Relaxed structures from a DFT study of Ni on Ga's site at the perfect basal screw dislocation in GaN (P63mc)

They can include metastable forms and reference structures, such as a clean host or a free molecule. Learned potentials proposed many of the starting structures, and made any amorphous part.

The defect in the dipole's cell (Ga287N288Ni, charge +1), relaxed in r2SCAN:
576
Lattice="16.6421 -15.5336 1.5917 16.5744 15.5336 -1.592 0 0 12.7345" pbc="T T T"
N 23.27 7.441 -0.683
Ga 10.364 8.08 -0.63
N 12.206 7.451 -0.476
Ga 21.433 8.091 -0.515
N 21.436 10.043 -0.493
Ga 12.207 10.664 -0.486
N 21.43 4.876 -0.409
Ga 12.219 5.499 -0.419
N 17.738 7.457 -0.408
Ga 15.898 8.09 -0.4
N 15.898 10.041 -0.401
Ga 17.739 10.679 -0.395
Ga 21.4 2.929 -0.256
N 15.906 4.864 -0.316
Ga 17.741 5.508 -0.326
N 17.732 12.63 -0.318
Ga 15.895 13.264 -0.293
N 12.205 2.262 -0.186
N 17.727 2.273 -0.141
Ga 15.894 2.914 -0.149
N 15.93 -0.318 0.133
Ga 17.758 0.327 0.105
N 21.438 -0.323 0.18
Ga 12.24 0.316 0.179
Ga 23.235 0.353 0.216
N 3.859 2.274 0.211
Ga 29.735 2.905 0.208
N 17.769 -2.903 0.318
Ga 15.929 -2.269 0.296
N 12.245 -2.92 0.39
Ga 21.456 -2.275 0.404
N 10.43 -0.325 0.378
N 25.998 2.23 0.352
Ga 10.412 -2.27 0.535
Ga 23.305 -4.852 0.646
N 23.294 -2.893 0.611
Ga 7.608 2.903 0.561
N 7.612 4.854 0.61
Ga 26.052 5.469 0.645
N 10.403 -5.504 0.658
N 27.009 -5.498 0.937
Ga 6.701 -4.85 0.941
N 9.43 7.444 0.949
Ga 24.204 8.079 0.888
N 6.69 -2.895 0.967
Ga 24.214 2.894 1.031
N 24.219 4.842 0.983
Ga 9.442 5.49 0.963
Ga 27.005 -2.297 1.055
N 20.502 7.459 1.092
Ga 13.134 8.087 1.124
N 13.135 10.039 1.111
Ga 20.505 10.678 1.115
N 28.844 -2.916 1.211
Ga 4.853 -2.272 1.178
N 9.392 2.247 1.242
N 13.147 4.859 1.196
Ga 20.503 5.512 1.186
N 14.974 7.454 1.192
Ga 18.662 8.094 1.177
N 18.664 10.044 1.188
Ga 14.976 10.673 1.194
N 26.979 -0.351 1.274
Ga 6.643 0.349 1.32
N 18.667 4.87 1.272
Ga 14.982 5.503 1.263
N 14.972 12.624 1.284
Ga 18.658 13.267 1.281
N 4.836 -0.321 1.394
N 20.478 2.274 1.379
Ga 13.136 2.912 1.396
Ga 18.65 2.921 1.428
N 32.532 -0.32 1.464
Ga 1.147 0.328 1.485
Ga 28.815 0.313 1.464
N 14.97 2.27 1.457
N 14.994 -13.267 1.734
N 18.693 -0.316 1.722
Ga 15.001 0.321 1.707
Ga 20.517 0.339 1.73
Ga 18.679 -12.612 1.756
N 13.177 -0.324 1.786
N 28.806 2.249 1.794
Ga 4.793 2.926 1.842
N 18.697 -10.662 1.915
Ga 15.01 -10.033 1.928
N 15.008 -2.911 1.904
Ga 18.692 -2.267 1.901
N 24.321 -0.292 1.917
N 13.174 -10.683 1.999
Ga 20.534 -10.021 2
N 15.005 -8.084 1.996
Ga 18.694 -7.439 2.008
N 18.698 -5.488 1.996
Ga 15.007 -4.861 1.994
N 20.531 -2.9 2.001
Ga 13.17 -2.274 1.955
Ga 9.444 0.318 1.961
N 6.59 2.242 2.026
Ga 26.966 2.827 1.975
N 20.534 -8.071 2.093
Ga 13.164 -7.454 2.068
N 13.17 -5.504 2.079
Ga 20.537 -4.855 2.066
N 9.466 -8.108 2.244
N 9.462 -2.908 2.168
Ga 24.251 -2.255 2.201
N 26.981 4.797 2.202
Ga 6.662 5.49 2.192
Ga 24.233 -7.451 2.297
N 24.239 -5.493 2.261
Ga 9.471 -4.859 2.262
N 7.635 -5.499 2.511
Ga 26.075 -4.868 2.518
Ga 7.639 -2.257 2.548
N 23.271 7.434 2.501
N 26.062 -2.914 2.609
N 10.388 4.851 2.595
Ga 23.277 5.481 2.586
Ga 10.365 8.082 2.555
N 12.206 7.451 2.707
Ga 21.434 8.089 2.669
N 21.437 10.041 2.69
Ga 12.206 10.674 2.696
N 3.921 -2.903 2.769
Ga 29.781 -2.271 2.828
N 7.687 -0.313 2.759
N 23.219 2.248 2.75
Ga 10.378 2.907 2.831
N 21.434 4.872 2.777
Ga 12.219 5.499 2.764
N 17.739 7.457 2.775
Ga 15.899 8.09 2.784
N 15.9 10.041 2.783
Ga 17.74 10.679 2.788
Ni 26.014 0.25 2.879
Ga 21.41 2.924 2.931
N 15.906 4.864 2.868
Ga 17.742 5.507 2.857
N 17.733 12.63 2.865
Ga 15.897 13.266 2.892
N 29.788 -0.324 3.008
Ga 3.901 0.339 3.034
N 12.204 2.262 2.997
N 17.728 2.273 3.041
Ga 15.895 2.915 3.034
N 2.075 -0.317 3.052
Ga 31.615 0.325 3.073
N 17.755 -13.26 3.326
Ga 15.925 -12.618 3.337
N 15.933 -0.319 3.315
Ga 17.761 0.327 3.287
N 21.487 -0.315 3.359
Ga 12.24 0.316 3.362
Ga 23.304 0.357 3.408
N 3.86 2.274 3.394
Ga 29.746 2.92 3.388
N 15.937 -10.67 3.504
Ga 17.773 -10.025 3.512
N 17.77 -2.903 3.501
Ga 15.93 -2.27 3.479
N 21.463 -10.657 3.592
Ga 12.239 -10.052 3.613
N 17.77 -8.075 3.593
Ga 15.93 -7.443 3.586
N 15.933 -5.493 3.587
Ga 17.772 -4.854 3.579
N 12.245 -2.92 3.573
Ga 21.467 -2.269 3.587
N 10.429 -0.325 3.561
N 26.007 2.171 3.601
N 12.233 -8.099 3.666
Ga 21.465 -7.441 3.699
N 21.472 -5.485 3.674
Ga 12.242 -4.868 3.675
Ga 10.412 -2.27 3.718
Ga 7.608 2.903 3.744
Ga 10.397 -7.455 3.818
N 10.403 -5.504 3.841
Ga 23.309 -4.844 3.829
N 23.308 -2.88 3.791
N 7.613 4.854 3.793
Ga 26.053 5.482 3.823
N 23.302 -8.088 3.869
N 27.012 -5.497 4.12
Ga 6.701 -4.851 4.124
Ga 9.442 5.49 4.146
N 9.43 7.445 4.131
Ga 24.203 8.082 4.07
N 6.69 -2.896 4.15
Ga 27.016 -2.244 4.22
N 24.227 4.834 4.172
Ga 24.203 2.885 4.252
N 20.502 7.458 4.274
Ga 13.134 8.088 4.306
N 13.135 10.041 4.291
Ga 20.505 10.678 4.298
N 28.844 -2.903 4.39
Ga 4.854 -2.272 4.361
N 27.08 -0.267 4.397
N 9.392 2.247 4.425
N 13.147 4.86 4.38
Ga 14.982 5.503 4.446
Ga 20.503 5.511 4.369
N 14.974 7.454 4.375
Ga 18.662 8.094 4.36
N 18.664 10.044 4.371
Ga 14.976 10.675 4.376
Ga 6.643 0.35 4.504
N 18.668 4.869 4.455
N 14.972 12.626 4.466
Ga 18.658 13.267 4.466
N 4.836 -0.321 4.578
N 32.537 -0.317 4.649
Ga 28.888 0.346 4.618
N 14.97 2.27 4.64
N 20.479 2.271 4.559
Ga 13.136 2.912 4.579
Ga 18.651 2.919 4.61
Ga 1.151 0.329 4.67
N 15.001 -13.263 4.915
Ga 18.679 -12.611 4.939
N 18.703 -0.316 4.899
Ga 15.002 0.321 4.889
Ga 20.53 0.336 4.907
N 13.177 -0.324 4.969
N 28.827 2.277 4.979
Ga 4.794 2.926 5.025
N 18.697 -10.661 5.098
Ga 15.016 -10.029 5.109
N 15.008 -2.91 5.087
Ga 13.17 -2.274 5.138
Ga 18.696 -2.267 5.082
Ga 9.443 0.318 5.144
N 13.18 -10.673 5.178
Ga 20.534 -10.02 5.182
N 15.007 -8.08 5.178
Ga 13.165 -7.452 5.247
Ga 18.694 -7.438 5.191
N 18.699 -5.487 5.179
Ga 15.008 -4.861 5.176
Ga 20.539 -4.854 5.249
N 20.536 -2.9 5.18
N 24.325 -0.303 5.174
N 6.59 2.243 5.209
Ga 26.997 2.912 5.165
N 20.534 -8.071 5.275
N 13.17 -5.503 5.26
N 9.465 -8.101 5.425
N 24.246 -5.484 5.443
Ga 9.472 -4.858 5.445
N 9.462 -2.908 5.351
Ga 24.252 -2.251 5.399
N 26.999 4.849 5.378
Ga 6.663 5.49 5.374
Ga 24.236 -7.445 5.48
N 7.634 -5.497 5.694
Ga 26.083 -4.846 5.695
Ga 7.639 -2.257 5.732
N 23.27 7.438 5.683
Ga 10.364 8.086 5.736
N 26.081 -2.882 5.779
N 10.388 4.851 5.778
Ga 23.273 5.487 5.774
N 7.686 -0.313 5.943
N 23.203 2.24 5.941
Ga 12.219 5.501 5.947
N 12.205 7.453 5.889
Ga 21.432 8.09 5.852
N 21.436 10.042 5.874
Ga 12.21 10.67 5.88
N 3.921 -2.903 5.953
Ga 29.779 -2.269 6.012
Ga 26.064 0.345 6.014
Ga 10.378 2.907 6.014
N 21.432 4.872 5.96
Ga 17.741 5.507 6.04
N 17.738 7.457 5.959
Ga 15.898 8.091 5.967
N 15.899 10.041 5.966
Ga 17.739 10.679 5.972
N 17.733 12.63 6.049
Ga 21.401 2.924 6.118
N 15.906 4.864 6.051
Ga 15.895 13.265 6.076
N 2.076 -0.316 6.237
N 29.793 -0.32 6.193
Ga 3.901 0.339 6.219
N 12.204 2.262 6.18
N 17.728 2.272 6.222
Ga 15.895 2.914 6.216
Ga 31.62 0.325 6.262
N 17.757 -13.259 6.509
Ga 15.928 -12.615 6.522
N 15.934 -0.318 6.496
Ga 12.24 0.316 6.545
Ga 17.764 0.326 6.467
N 21.457 -0.321 6.551
Ga 23.261 0.345 6.619
N 3.86 2.274 6.577
Ga 29.755 2.922 6.583
N 15.937 -10.668 6.688
Ga 17.774 -10.024 6.695
N 17.771 -2.903 6.682
Ga 15.931 -2.269 6.662
N 10.43 -0.325 6.744
N 26.002 2.252 6.743
N 21.463 -10.656 6.776
Ga 12.257 -10.032 6.796
N 12.24 -8.085 6.85
N 17.771 -8.075 6.776
Ga 15.931 -7.441 6.769
N 15.934 -5.492 6.77
Ga 17.772 -4.854 6.762
N 12.245 -2.92 6.756
Ga 21.464 -2.273 6.773
Ga 21.465 -7.442 6.882
N 21.471 -5.488 6.857
Ga 12.243 -4.867 6.858
Ga 10.413 -2.27 6.901
Ga 7.607 2.903 6.927
N 23.303 -8.087 7.05
Ga 10.399 -7.452 7.002
N 10.403 -5.502 7.024
Ga 23.309 -4.848 7.014
N 23.304 -2.89 6.978
N 7.612 4.853 6.976
Ga 26.051 5.492 7.01
N 27.01 -5.491 7.3
Ga 6.7 -4.849 7.308
N 6.689 -2.894 7.334
Ga 9.442 5.49 7.329
N 9.431 7.444 7.314
Ga 24.202 8.085 7.254
Ga 27.025 -2.264 7.427
Ga 24.214 2.904 7.414
N 24.221 4.851 7.355
Ga 4.853 -2.272 7.545
N 20.501 7.46 7.458
Ga 13.134 8.086 7.489
Ga 18.661 8.094 7.544
N 13.136 10.036 7.477
Ga 20.504 10.679 7.482
N 28.854 -2.915 7.574
N 27.045 -0.32 7.591
N 9.392 2.247 7.608
N 13.147 4.86 7.563
N 18.665 4.87 7.638
Ga 14.982 5.502 7.629
Ga 20.501 5.512 7.553
N 14.975 7.453 7.558
N 18.663 10.045 7.555
Ga 14.975 10.674 7.56
Ga 18.656 13.266 7.65
Ga 6.642 0.35 7.689
N 20.471 2.272 7.745
N 14.971 12.624 7.651
N 4.835 -0.32 7.763
N 32.536 -0.319 7.837
Ga 28.855 0.323 7.797
N 14.97 2.269 7.823
Ga 13.136 2.912 7.762
Ga 18.646 2.92 7.794
Ga 1.15 0.328 7.856
N 15.007 -13.262 8.101
Ga 18.68 -12.611 8.124
N 18.689 -0.317 8.085
Ga 15.002 0.32 8.071
Ga 20.512 0.336 8.094
N 13.177 -0.324 8.152
N 28.815 2.265 8.157
Ga 4.793 2.925 8.21
N 18.697 -10.662 8.282
Ga 15.019 -10.027 8.295
N 15.009 -2.909 8.27
Ga 13.171 -2.274 8.321
Ga 18.692 -2.268 8.266
Ga 9.444 0.318 8.328
Ga 26.99 2.912 8.333
N 13.183 -10.669 8.366
Ga 20.534 -10.021 8.366
N 15.009 -8.079 8.362
Ga 13.169 -7.447 8.433
Ga 18.694 -7.439 8.375
N 13.171 -5.499 8.445
N 18.697 -5.488 8.362
Ga 15.009 -4.859 8.36
Ga 20.537 -4.857 8.432
N 20.531 -2.903 8.364
N 24.301 -0.312 8.36
N 6.589 2.243 8.393
N 20.534 -8.072 8.459
N 9.463 -2.907 8.535
N 9.465 -8.092 8.608
N 24.242 -5.493 8.628
Ga 9.472 -4.858 8.629
Ga 24.248 -2.257 8.584
N 26.997 4.851 8.56
Ga 6.662 5.488 8.558
Ga 24.235 -7.449 8.664
N 7.634 -5.495 8.877
Ga 26.078 -4.856 8.882
Ga 7.639 -2.257 8.915
N 23.269 7.443 8.867
Ga 10.364 8.081 8.92
N 26.07 -2.903 8.973
N 10.388 4.85 8.961
Ga 23.27 5.492 8.955
Ga 21.431 8.092 9.035
N 3.919 -2.902 9.137
N 7.687 -0.313 9.127
N 23.199 2.243 9.114
N 21.43 4.875 9.143
Ga 12.219 5.499 9.131
N 12.206 7.45 9.074
N 17.738 7.457 9.142
N 21.435 10.044 9.057
Ga 12.208 10.666 9.063
Ga 29.778 -2.273 9.196
Ga 26.05 0.319 9.197
Ga 10.378 2.906 9.198
N 15.905 4.864 9.234
Ga 17.74 5.508 9.224
Ga 15.898 8.09 9.151
N 15.898 10.041 9.151
Ga 17.737 10.679 9.156
N 17.729 12.631 9.234
Ga 21.401 2.927 9.298
Ga 15.891 13.265 9.26
N 2.072 -0.317 9.424
N 29.779 -0.323 9.375
Ga 3.898 0.338 9.404
Ga 31.606 0.323 9.445
N 12.205 2.262 9.364
N 17.725 2.273 9.407
Ga 15.892 2.914 9.4
N 17.759 -13.26 9.694
Ga 15.93 -12.616 9.709
N 15.929 -0.319 9.681
N 21.444 -0.322 9.734
Ga 12.241 0.316 9.729
Ga 17.756 0.326 9.652
Ga 15.929 -2.269 9.846
Ga 23.248 0.348 9.796
N 3.859 2.274 9.762
Ga 29.745 2.914 9.76
N 15.938 -10.668 9.873
Ga 17.775 -10.025 9.88
Ga 17.771 -4.855 9.946
N 12.246 -2.919 9.94
N 17.769 -2.904 9.866
N 10.43 -0.325 9.928
N 25.999 2.243 9.912
N 21.462 -10.657 9.96
Ga 12.254 -10.03 9.981
N 12.24 -8.083 10.033
N 17.771 -8.075 9.96
Ga 15.931 -7.442 9.955
N 15.933 -5.492 9.954
N 21.467 -5.491 10.041
Ga 12.244 -4.866 10.043
Ga 21.459 -2.274 9.956
Ga 21.463 -7.445 10.065
Ga 10.413 -2.27 10.085
Ga 7.607 2.903 10.111
N 23.301 -8.091 10.234
Ga 10.399 -7.45 10.186
N 10.403 -5.499 10.208
Ga 23.305 -4.853 10.196
N 23.295 -2.897 10.161
N 7.612 4.853 10.161
Ga 26.051 5.491 10.191
Ga 24.202 8.086 10.438
N 27.01 -5.499 10.486
Ga 6.7 -4.849 10.491
N 6.689 -2.894 10.518
N 24.22 4.851 10.535
Ga 9.442 5.489 10.513
N 9.43 7.443 10.498
Ga 27.018 -2.271 10.611
Ga 24.214 2.904 10.582
N 20.501 7.461 10.642
Ga 4.853 -2.272 10.729
N 13.147 4.859 10.747
Ga 20.5 5.513 10.735
N 14.975 7.453 10.743
Ga 13.134 8.085 10.674
Ga 18.661 8.095 10.728
N 13.135 10.036 10.662
N 18.663 10.045 10.738
Ga 14.973 10.674 10.744
Ga 20.504 10.679 10.666
N 28.849 -2.919 10.759
N 27.031 -0.327 10.791
N 9.393 2.247 10.792
N 18.664 4.871 10.822
Ga 14.982 5.502 10.813
N 14.966 12.626 10.836
Ga 18.657 13.266 10.832
N 4.836 -0.32 10.946
Ga 6.643 0.349 10.872
N 20.469 2.273 10.928
Ga 13.136 2.911 10.946
N 32.521 -0.319 11.025
Ga 1.14 0.327 11.042
Ga 28.84 0.318 10.98
N 14.97 2.27 11.008
Ga 18.645 2.922 10.978
N 15.001 -13.264 11.283
Ga 18.679 -12.613 11.309
N 13.177 -0.324 11.337
N 18.683 -0.318 11.27
Ga 15.001 0.321 11.257
Ga 20.503 0.338 11.275
N 28.809 2.26 11.338
Ga 4.793 2.925 11.393
N 13.18 -10.675 11.548
N 18.696 -10.663 11.467
Ga 15.016 -10.03 11.479
N 15.008 -8.081 11.546
N 18.696 -5.489 11.547
Ga 15.008 -4.86 11.545
N 15.009 -2.91 11.455
N 20.528 -2.904 11.549
Ga 13.17 -2.274 11.506
Ga 18.689 -2.269 11.451
N 24.286 -0.316 11.525
Ga 9.444 0.317 11.511
Ga 26.984 2.903 11.507
Ga 20.533 -10.022 11.551
N 20.533 -8.073 11.644
Ga 13.168 -7.448 11.618
Ga 18.693 -7.44 11.559
N 13.171 -5.5 11.629
Ga 20.535 -4.858 11.616
N 6.59 2.242 11.577
N 9.463 -2.908 11.719
N 26.994 4.844 11.742
Ga 6.662 5.488 11.742
N 9.464 -8.093 11.792
Ga 24.233 -7.452 11.847
N 24.238 -5.495 11.812
Ga 9.472 -4.859 11.813
Ga 24.239 -2.259 11.76
N 7.633 -5.494 12.061
Ga 26.074 -4.865 12.063
Ga 7.639 -2.258 12.099
N 10.388 4.851 12.146
Ga 23.272 5.489 12.136
N 26.061 -2.912 12.156
N 3.92 -2.903 12.32
N 7.687 -0.313 12.31
N 23.199 2.245 12.292
Ga 29.77 -2.275 12.38
Ga 26.02 0.313 12.39
Ga 10.378 2.907 12.382
N 2.074 -0.317 12.604
N 29.747 -0.326 12.574
Ga 3.9 0.338 12.586
Ga 31.589 0.321 12.635
N 17.753 -13.261 12.878
Ga 15.923 -12.62 12.892
N 15.935 -10.671 13.058
N 21.462 -10.658 13.144
Ga 17.772 -10.026 13.065
N 17.77 -8.076 13.145
Ga 15.93 -7.444 13.139
N 15.933 -5.494 13.138
Ga 17.771 -4.855 13.13
Ga 12.251 -10.038 13.163
N 12.239 -8.089 13.216
Ga 21.463 -7.443 13.249
N 21.467 -5.489 13.225
Ga 12.242 -4.869 13.227
N 23.301 -8.091 13.419
Ga 10.398 -7.457 13.372
